Calculated properties

ZnMg₃O₂S₂ (Pmm2, #25); r2SCAN (remark: doubtful); hole conductivity effective mass (directional harmonic mean): 0.572 m_0
pyrite-type plumbic oxide, +1.5% shear strain between [110] and [001]; r2SCAN; frequency of the lowest Γ-point optical mode (negative values denote imaginary frequencies): 24.49 cm⁻¹